Computed values

Crystal  Space group  System  Functional  Remark  Result
amorphous SiOₓ with x = 1.75 (modelled as Si40O70)  -  reaction Si-O + HBr → Si-Br + H-O of one molecule with one Si-O bond, at one 1.63 Å bond picked for a low transition state, with the attacked Si bonded to 3 O and 1 Si, and the leaving O to 2 Si at an angle of 129° to the bond  r²SCAN on r²SCAN+rVV10 geometries  not checked against measurements; the glass is a bond-switching model  pre-reaction complex (PRC) formation energy from the free gas molecule and the empty glass host -0.11 eV
diamond cubic Si  Fd-3m  Ga on Si's site next to interstitial Li, charge 0, C3v symmetry, atom: the defect's Li, with 1 Ga and 9 Si as neighbours  PBEsol at r²SCAN's lattice  -  highest local vibrational mode (LVM) frequency with only this atom allowed to move (64-site supercell, single-k-point sampling) 412 1/cm
SiMe3Cl adsorbed on hydroxylated monoclinic ZrO2(-111), with 2.3 terminal OH, 2.3 bridging OH and 2.3 H2O per nm²  -  coverage 0.75 per nm², intact  r²SCAN+rVV10  at best metastable, as a reacted form is lower in r2SCAN+rVV10  deformation energy of the surface 0.07 eV; E_def(adsorbate) 0.03 eV; adsorbate-surface interaction energy relative to the deformed fragments -0.78 eV; nonlocal dispersion contribution to the adsorption energy -0.36 eV
4H-SiC  P63mc, hexagonal  carbon on the silicon site adjacent to an oxygen atom occupying a carbon lattice site (C_Si–O_C), 4H polytype, charge +1, spin 1/2, on the hexagonal site of C and the quasi-cubic site of Si, about Cs symmetry  PBEsol on HSE06 geometries  -  integrated spin density summed over all C sites 0.68 electrons; integrated spin density summed over all O sites 0.02 electrons; integrated spin density summed over all Si sites 0.30 electrons
amorphous oxide with a metal composition of In:Ga:Zn = 2:1:2  -  O atom (neighbours Ga at 1.80 Å (which has 4 O), Ga at 1.89 Å (3 O), Zn at 1.95 Å (5 O); 3.0 Å from the defect) at an O vacancy with one H 3.2 Å away (charge -1; as H on metal; the missing O was bonded to 1 In, 1 Ga and 2 Zn; the metals nearest to the vacant site are Ga at 1.5 Å, In at 1.9 Å, Zn at 2.2 Å, In at 3.0 Å and In at 3.6 Å)  HSE06 on r²SCAN geometries  such values missed their lab check; a learned potential made the glass; metals trap two of the electrons, and in HSE06 such forms are almost never as stable as charge +1  oxygen-17 quadrupolar coupling C_Q 5.05 MHz; asymmetry parameter of the nuclear quadrupole interaction 0.47
amorphous In-Ga oxide (In:Ga = 1:2)  -  Ga atom (bonded to 5 O; 3.19 Å from the defect) at interstitial H (charge -1; as a hydroxyl; nearest metals Ga at 2.5 Å, Ga at 2.6 Å, In at 2.7 Å, In at 3.2 Å and Ga at 3.2 Å)  r2SCAN  not checked against measurements; a learned potential made the glass; metals trap two of the electrons, and in HSE06 such forms are almost never as stable as charge +1; without the cell's charged background, about 0.2 eV higher per unit of positive charge; with the core hole its sign may differ  initial-state ΔBE(Ga 1s) vs. the Ga mean in the defect-free film -0.22 eV; defect-induced initial-state shift in the Ga 1s binding energy of the same atom -0.02 eV
surface step Si3H8* → SiH3SiH2* + SiH3* on Si-terminated C54-TiSi2(111) with a preadsorbed N(CH3)2 coverage of 3.7 nm⁻²  -  1.36 nm² cell  r²SCAN+rVV10//rev-vdW-DF2  the same calculation in rev-vdW-DF2 missed its lab check on clean surfaces' barriers; the layer rearranges into a higher form than its reference, and a lower one may exist; a lower path, on which other bonds change too, may exist; any barrier to entering the layer is left out  transition-state energy relative to the gas-phase reactant 0.99 eV
Pca2_1 ZrO2 (001) slab in vacuum (6 cation layers)  -  polar axis c, 1×2 cell, with 2 × (OH⁻ added on the positive face and H⁺ added on the negative face), doped with 2 Ga for Zr and 1 O vacancy per 53 Å² cell, dopants in the outermost cation layer at the polarization's negative face  LDA on r²SCAN+rVV10 geometries  the same calculation in r2SCAN+rVV10 missed its lab check; the doped film is only metastable with the dopants in the middle; includes a rearrangement of a face with the dopants in the middle  ΔE_seg(Ga) relative to the middle of the film, < 0 if favorable -0.915 eV per Ga
bare RuAl (110) substrate  -  surface Ru atom (bonded to 6 Al and 4 Ru, and to C and Co of the adsorbate; level with the adsorbate-free surface's top heavy atom) beside intact adsorbed dicobalt hexacarbonyl tert-butylacetylene, coverage 1.00 per nm²  PBEsol ΔSCF on r²SCAN+rVV10 geometries  its lab check passed, but had no case like this; partly dissociated, with a bond stretched by over 18%; at best metastable, as a reacted form is lower  Ru 3d5/2 chemical shift referenced to the substrate's own Ru 3d5/2 line 0.28 eV
cubic Al2Sc  Fd-3m, cubic  -  r2SCAN  not checked against measurements  bulk ballistic conductance per unit area along [01-1] at room temperature 0.544 ×10¹⁵ S/m²
orthorhombic GeAsSe  Pnna, orthorhombic  palladium interstitial defect (Pd_i)  HSE06  a lower state may be missing; a further charge may be stable; this method missed its lab check  maximum stable charge state 2 e; lowest stable defect charge state 0.00 e
low-cristobalite SiO2(101) (single-silanol coverage: 4.9 nm⁻²)  -  band of the bend of OH bonded to Si (mixed with the Si-O stretch of OH bonded to Si; motion of the slab's own bonds; 5 modes per cell) at the reacting site after the step O-MoOCl3* + NH3 → O-MoOCl2(NH2)* + HCl (earlier: MoOCl4 binds at O-H and loses Cl as HCl), 1.6 nm² cell  r²SCAN+rVV10  not checked against measurements; the product may have lower forms  surface-normal component of the infrared intensity per cell 85 km/mol
gas-phase ion-pair formation e⁻ + Ti(NMe2)3(O2CH) → Ti(NMe2)3⁺ + O2CH⁻ + e⁻  -  -  B2GP-PLYP-D3(BJ)//ωB97X-D3(BJ)  not checked against measurements  thermochemical onset at 0 K 7.11 eV
free-standing (100) slab of antipolar orthorhombic (Pbca) HfO2 with 6 cation layers  -  indexed on a 10.0 × 5.2 × 5.0 Å cell, with 2 NH3 taken up on each face per 26 Å² cell  r²SCAN+rVV10  not checked against measurements; sensitive to the arrangement of H; the k-mesh can miss a band edge  electron affinity from the bulk CBM, averaged over both surfaces -0.29 eV
beta-Ga2O3  -  aluminum atom occupying a gallium lattice site adjacent to a zinc atom occupying a gallium lattice site (Al_Ga–Zn_Ga), charge +1, spin 1, on the Ga site with 4 O at a mean 1.84 Å and the Ga site with 6 O at a mean 2.00 Å, about C1 symmetry, nucleus: Al with 6 O at 1.87 to 1.99 Å, part of the defect, 1.97 Å from the atom with the most spin  r²SCAN on HSE06 geometries  the isotropic part lacks core polarization  a_iso(²⁷Al) -8.09 MHz; b(²⁷Al) = (A_∥ − A_iso)/2 0.40 MHz
the reaction MoCl4* + H* → MoCl3* + HCl* on Si-terminated Mo5Si3(110)  -  -  harmonic transition-state theory on rev-vdW-DF2  this method missed its lab check on barriers; the barrier may be far too high, as the path may not begin at the reactant's lowest pose; the path may not begin at the reactant's pose; only an estimate, as no saddle converged; further bonds break past the saddle  log10(k_rev/s⁻¹) at 300 °C, per site at unit coverages -1.2